First-principles data

The C_i–S_Cu defect pair in copper (space group Fm3̄m, #225) (supercell with 108 lattice sites) was studied in PBEsol on rescaled r²SCAN geometries (remark: not checked against measurements; only an order of magnitude, with no vibrational entropy), where its base-10 logarithm of the mass-action constant for pair formation at 100 °C (dilute solution, concentrations per host atom) equals 1.9 and its base-10 logarithm of the mass-action constant for pair formation at 400 °C (dilute solution, concentrations per host atom) equals 1.5. Within PBEsol on rescaled r²SCAN geometries, the F-H pair (F off-centre on a vacant Al site and interstitial H) in Al (space group Fm-3m) (108-site supercell) (remark: not checked against measurements; takes r2SCAN's k-mesh correction, which is too large for this functional; may include binding to the vacancy beside F; the interaction reaches far, so further shells and periodic images may matter; only an order of magnitude, with no vibrational entropy) is found to have a base-10 logarithm of the mass-action constant for pair formation at 100 °C (dilute solution, concentrations per host atom) of 5.3 and a base-10 logarithm of the mass-action constant for pair formation at 400 °C (dilute solution, concentrations per host atom) of 3.1.